{"formula": "Ta5Nb3C4", "sg": "Cm", "case": "neutral missing C atom (next to 3 Nb and 3 Ta), 36-site supercell, all Δμ = 0 relative to the elemental phases", "xc": "PET-OMat-S (machine-learned potential)", "defect formation energy [eV]": 2.73}
{"formula": "K3In2Br5", "sg": "I4/mmm", "case": "(110) surface plane, thickness t = 6.5 Å", "xc": "HSEsol", "calculated minimum vertical band gap [eV]": 3.568}
{"formula": "RbGaBiH", "sg": "P3m1", "case": "neutral missing H atom, 36-site supercell, all Δμ = 0 relative to the elemental phases", "xc": "DFT (PBEsol)", "defect formation energy [eV]": 0.66}
{"formula": "SrAl2Te4", "sg": "I422", "case": "(100) surface plane, thickness t = 12.3 Å", "xc": "HSE06 hybrid DFT", "E_surf [J m-2]": 0.15}